[optB88-vdW//rev-vdW-DF2] reaction Ru(C2H5)Cp(CO)2* + H* → Ru(C2H5)(CO)2* + CpH* on Ru(0001) (remark: the same calculation in rev-vdW-DF2 missed its lab check; only an estimate, as no saddle converged): activation barrier from reactants adsorbed at infinite separation = 1.14 eV